Simulation summary

compound  space group  case  method  remark  static dielectric constant  experiment
RaAgSH  P4/nmm  -  DFT (PBEsol)  -  16.0  -
rhombohedral AgF2H  R-3m  at a pressure of 8 GPa  DFT (PBEsol)  -  9.6  -
NaLi2AcP2  P-3m1  -  DFT (PBEsol)  doubtful  24.6  -
rhombohedral Ac2SeH4  R-3m  -  DFT (PBEsol)  -  13.1  -
tetragonal MgCd2ZnSe4  P-42m  -  DFT (PBEsol)  doubtful  9.9  -
monoclinic BeMg2Te2Se  Cm  -  DFT (r2SCAN)  -  9.5  -
ferruccite (sodium tetrafluoroborate)  -  uniaxial [001] strain of +1.2%  DFT (PBEsol)  -  4.5  -
trigonal SrPbO2  P-3m1  -  DFT (PBEsol)  doubtful  37.0  -
Ca2MgSO6  Fm-3m  -  DFT (PBEsol)  -  19.8  -
Sr2SI2  R-3m  -  PBEsol+D3(BJ)  -  7.6  -
SnGe5N8  F-43m  -  DFT (PBEsol)  -  16.7  -
Na3CaYS4  P-43m  -  DFT (PBEsol)  -  7.3  -
rhombohedral SrGeBr6  R-3m  -  SOGGA  doubtful  7.5  -
dolomite (CaMgC2O6)  -  -  DFT (r2SCAN)  -  7.5  static permittivity 8 (dolomite)
XeC2O4F2  C2/m  -  r2SCAN+D3(BJ)  -  2.7  -
SrCaMgH6  P3m1  -  DFT (PBEsol)  -  37.0  -
monoclinic ordered ZnS0.75Te0.25  Pm  -  DFT (r2SCAN)  -  9.3  -
cubic CsSrH3  Pm-3m  uniaxial [001] strain of +2%  DFT-LDA  -  21.5  -
monoclinic Cu2InAlO4  P2/m  at a pressure of 3 GPa  DFT (PBEsol)  doubtful  9.3  -
monoclinic Ag2B2S2TeSe  C2  -  DFT (PBEsol)  -  13.0  -
cubic sodium selenoantimonate  -  -  DFT (PBEsol)  doubtful  15.1  -
trigonal Tl3ClBr2  P-3m1  -  DFT (PBEsol)  -  19.3  -
orthorhombic ordered AlP0.5As0.5  Pmn2_1  uniaxial [010] strain of -2.4%  DFT (PBEsol)  -  11.1  -
K2Al2S3Te  C2  -  DFT (PBEsol)  -  8.8  -